{"compound": "Sc3Pd2In3", "space_group": "P-62m", "method": "r²SCAN", "In 5p electron count per atom (filled states)": 2.4, "band center ε_5p − EF of occupied In states [eV]": -2.65}
{"compound": "pyrochlore Gd2Mn2O7", "method": "r2SCAN+U", "Gd 5d electron count per atom (filled states)": 1.1, "occupied Gd 5d band centre relative to the VBM [eV]": -3.00, "Gd 4f electron count per atom (filled states)": 7.1, "occupied Gd 4f band centre relative to the VBM [eV]": -2.22, "Mn 3d electron count per atom (filled states)": 4.8, "occupied Mn 3d band centre relative to the VBM [eV]": -3.72}
{"compound": "SrNi(SeO4)2", "space_group": "R-3, No. 148", "method": "r2SCAN+U", "Ni 3d electron count per atom (filled states)": 8.2, "occupied Ni 3d band centre relative to the VBM [eV]": -2.03, "Se 4p electron count per atom (filled states)": 1.4, "occupied Se 4p band centre relative to the VBM [eV]": -5.59, "O 2p electron count per atom (filled states)": 4.9, "occupied O 2p band centre relative to the VBM [eV]": -2.51}
{"compound": "strontium iron titanium oxide Sr2FeTiO6", "space_group": "Fm-3m, No. 225", "method": "r2SCAN+U", "Fe 3d electron count per atom (filled states)": 5.6, "band center ε_3d − EF of occupied Fe states [eV]": -5.94, "Ti 3d electron count per atom (filled states)": 2.0, "band center ε_3d − EF of occupied Ti states [eV]": -3.56, "O 2p electron count per atom (filled states)": 5.1, "band center ε_2p − EF of occupied O states [eV]": -2.57}
{"compound": "Y-Ir-Ga compound Y2IrGa6", "space_group": "C2/m, No. 12", "method": "r²SCAN", "Ga 4p electron count per atom (filled states)": 2.1, "band center ε_4p − EF of occupied Ga states [eV]": -3.53}
{"compound": "rubidium tin telluride Rb2SnTe5", "space_group": "I4/mcm, No. 140", "method": "r2SCAN+rVV10", "Rb 4p electron count per atom (filled states)": 6.0, "occupied Rb 4p band centre relative to the VBM [eV]": -11.17, "Sn 5s electron count per atom (filled states)": 1.4, "occupied Sn 5s band centre relative to the VBM [eV]": -7.73, "Sn 5p electron count per atom (filled states)": 2.3, "Te 5s electron count per atom (filled states)": 1.9}
{"compound": "radium rhenium oxide RaRe2O8", "space_group": "P-3m1, No. 164", "method": "r2SCAN+rVV10", "Re 5d electron count per atom (filled states)": 3.9, "occupied Re 5d band centre relative to the VBM [eV]": -3.91, "O 2p electron count per atom (filled states)": 4.8, "occupied O 2p band centre relative to the VBM [eV]": -1.73}
{"compound": "Ni-Pt-Cu compound Ni4PtCu", "space_group": "Cmmm, No. 65", "method": "r²SCAN", "Ni 3d electron count per atom (filled states)": 8.8, "band center ε_3d − EF of occupied Ni states [eV]": -2.15, "Pt 5d electron count per atom (filled states)": 9.1, "band center ε_5d − EF of occupied Pt states [eV]": -3.74, "Cu 3d electron count per atom (filled states)": 9.7, "band center ε_3d − EF of occupied Cu states [eV]": -2.89}